First-principles data

compound	method	remark	result
P adatom on Si-terminated tetragonal WSi2(112)	rev-vdW-DF2	the surface itself rearranges	d_min(P–Si), adsorbate P to surface Si 2.20 Å; d_min(P–W), adsorbate P to surface W 2.60 Å
PH2 on Si-terminated tetragonal MoSi2(112)	rev-vdW-DF2	-	d_min(P–Si), adsorbate P to surface Si 2.29 Å; P–H bond distance in the adsorbate 1.43 Å
adsorbed PF2 on Si-terminated NiSi2(111)	rev-vdW-DF2	-	d_min(P–Si), adsorbate P to surface Si 2.34 Å; F–P bond distance in the adsorbate 1.62 Å